RPBE predicts that a 2D sheet of Ta₂NbVTeSe₇ (remark: doubtful) has a work function Φ of 4.7 eV. optB88-vdW predicts that D011 nickel trialuminide (010) (t_film = 3.7 Å) has a work function Φ of 4.0 eV. AM05 gives the (001) surface of rock-salt HfN (Fm-3m) (11.3 Å film) a work function Φ of 2.1 eV. Measurements on HfN (Fm-3m) find a work function of 3.7 eV. GGA-PBEsol gives WRuO₄ (100) (Cmmm) (t_film = 13.5 Å) a work function Φ of 5.7 eV. GGA-PBE gives TaMoN (100) (P4/nmm) (t_film = 7.7 Å) a work function Φ of 4.0 eV. r²SCAN predicts that WMo₃C₄ (100) (Imm2) (t_film = 7.2 Å) has a work function Φ of 4.4 eV. GGA-PBEsol gives C49 hafnium disilicide (100) (Cmcm) (t_film = 5.5 Å) a work function Φ of 4.6 eV. Experimentally, HfSi2 (Cmcm) has a work function of 4.51 eV (298 K). GGA-PBE gives a (010) slab of WRe (roughly 9 Å in thickness, a {110} face of the cubic parent, outermost rhenium substituted with molybdenum) a work function Φ of 4.7 eV.